Simulation summary

Cd4HgZnTe6 (space group R3), neutral Te interstitial, 24-atom cell, from the pure elements by PET-OMAD-S (machine-learned potential) → E_form 1.5 eV
tetragonal LaAu₄Ga₃ (space group P4/mmm, #123), Cd substituting for Ga (Cd_Ga) (5-fold site), 1/12 substitution by r2SCAN → lattice constant a 4.517 angstrom, c 7.994 angstrom, doped-site bond distance d_avg, averaged over the 5 nearest neighbours 2.751 angstrom, ΔV_atom/V_atom 1.228 %